First-principles data

formula, space group, method, remark, computed band gap [eV]
Ti₆Ga₂O, Fm-3m, MS2, doubtful: the gap is so narrow that the bands may be crossed or inverted, 0.07